| Crystal | Case | Functional | Remark | Energy barrier for polarization reversal [meV per formula unit] | ΔE(reversed − initial), same dopant site occupancy [meV per formula unit] | Psp (half the switching charge along c) [μC/cm²] |
|---|---|---|---|---|---|---|
| Be-doped polar orthorhombic Hf₀.₅Zr₀.₅O₂ (Pca2₁) with Be on 3.12% of cation sites and charge-compensating vacancies on 1.56% of O sites | (111) film at 0% biaxial strain, one quasi-random Zr16Hf15BeO63 cell, uniform polarization reversal with the polar and spacer layers swapping roles | r2SCAN meta-GGA | not checked against measurements | 51.2 | 4.7 | 45.5 |